Q: What does LAK on r2SCAN geometries give for an O atom (bonded to 1 In and 2 Ga; 3.85 Å from the defect) at an O vacancy (charge 0; the missing O was bonded to 2 Ga and 2 Zn; nearest metals Ga at 1.5 Å, Ga at 1.6 Å, Zn at 2.5 Å, Zn at 3.3 Å and Zn at 3.6 Å) in low-density a-InGaZnO<sub>4</sub> (ρ = 5.24 g/cm³) (remark: such values missed their lab check; a learned potential made the glass)?
A: The ¹⁷O C_Q is 4.55 MHz.